DFT results

the reaction SiCl3CH3* → CH3* + SiCl3* on Si-terminated C54-TiSi2(111)
functional: r2SCAN+rVV10//rev-vdW-DF2
remark: the same calculation in rev-vdW-DF2 missed its lab check
reaction barrier measured from the adsorbed reactant: 2.48 eV
apparent activation energy relative to the gas-phase reactant: 2.08 eV

reaction Ru(chd)(CO)3* → Ru(CO)3* + chd* on Ru(10-11), chd: 1,3-cyclohexadiene
functional: r2SCAN+rVV10//rev-vdW-DF2
remark: this method puts whole depositions too far uphill; a ligand is bound by another atom than usual
energy change of the surface reaction, each species adsorbed on its own: -0.40 eV

gaseous CFCl2, name: dichlorofluoromethyl radical
functional: ωB97M-V//ωB97X-D3(BJ)
first adiabatic ionization energy: 8.09 eV
electron affinity (adiabatic): 2.07 eV

the gas-phase dissociative electron attachment e⁻ + EtOH → CH2OH⁻ + CH3, parent molecule: ethanol
functional: B2GP-PLYP-D3(BJ)//ωB97X-D3(BJ)
remark: not checked against measurements
0 K thermochemical limit for the reaction: 3.89 eV

non-crystalline In–Ga–Zn oxide with [In]:[Ga]:[Zn] = 2:1:3, In atom (neighbours O at 2.11, 2.15, 2.16 and 2.22 Å; nearest metal In at 3.02 Å; 3.68 Å from the defect) with the most spin in its sphere at an O vacancy holding one H (charge 0; as H on metal; the missing O was bonded to 3 In and 1 Zn; nearest metals In at 2.0 Å, In at 2.1 Å, Zn at 2.4 Å, Zn at 3.2 Å and Zn at 3.2 Å)
functional: r²SCAN
remark: a learned potential made the glass; it may ionize in a larger cell; this form is never the stable one in HSE06
s contribution to the local spin moment in the PAW sphere: 0.092 electrons
p-projected spin density integrated over the atomic PAW sphere: 0.043 electrons
spin-up minus spin-down d occupation in the atom's PAW sphere: 0.006 electrons

hydrogenated amorphous silicon carbonitride (SiCN:H) with 39% H (modelled as Si36N22C28H54), one HCl molecule, at one cell's bottleneck, centred 1.8 Å from the nearest atom of the undisturbed glass, closest contact H to H 1.83 Å
functional: rev-vdW-DF2 on r2SCAN+rVV10 geometries
remark: not checked against measurements; the glass is a bond-switching model; for the intact gas, which may also react with the glass; what the saddle joins is unconfirmed; the top is approximate, as no saddle converged
Ea for permeation (highest transition state on the easiest route through the glass vs. the free gas): 0.08 eV
diffusion energy barrier ΔE_diff (top of the easiest pathway through the glass, with the lowest-energy site as zero): 0.56 eV

P6_3mc ZnO, (0001) film at -3% biaxial strain
functional: LDA
remark: not checked against measurements
thickness-extensional coupling factor squared, k_t²: 3.8 %

the reaction MoF4* → MoF3* + F* on Si-terminated Mo3Si(110)
functional: harmonic transition-state theory on r2SCAN+rVV10//rev-vdW-DF2
remark: the same calculation in rev-vdW-DF2 missed its lab check on barriers
log10 kb (s⁻¹ per site, unit coverages) at 300 °C: 7.3